crystal, space group, theory, result
CaV2As2, I4/mmm, DFT-r2SCAN, mean interband ε2 from 800 to 2500 nm 17
Ba2PdTiO6, #225, DFT-r2SCAN, mean electron mass 0.37 m_e
Th3P4-type Th3Sb4, -, r²SCAN+rVV10, "band centre from the valence band top (filled shells, Sb 5p) -2.29 eV"
NH4FeBP2O8(OH), #14, r²SCAN+U shifted to the HSE06 gap, onset of direct absorption at 1 per μm 4.23 eV; computed onset above band gap 0.06 eV; onset of direct absorption at 10 per μm 4.47 eV; direct absorption at 589 nm 0.00 per μm; efficiency of an ideal solar cell 0.5 μm thick by direct absorption 0.0 %
Ba4In6O13, #45, r²SCAN shifted to the HSE06 gap, computed onset above band gap 1.08 eV; onset of direct absorption at 10 per μm 3.73 eV; direct absorption at 589 nm 0.00 per μm; efficiency of an ideal solar cell 0.5 μm thick by direct absorption 4.7 %
La2Zn2O5, #62, DFT-r2SCAN, elastic constant (C11) 153 GPa; elastic constant (C12) 94.2 GPa; elastic constant (C13) 95.5 GPa; elastic constant (C22) 193 GPa; elastic constant (C23) 110 GPa; elastic constant (C33) 180 GPa
Ba2ZnF6, #139, r²SCAN + SOC, valence spin splitting 0.00 meV; valence spin splitting coefficient α 0.00 eV Å; conduction spin splitting 0.00 meV; conduction spin splitting coefficient α 0.00 eV Å
Ni3AlGe, #2, DFT-r2SCAN, absorption of a small sphere in water (400 to 700 nm) 18 μm²/μm³; absorption of a small sphere in water (700 to 1350 nm) 5.6 μm²/μm³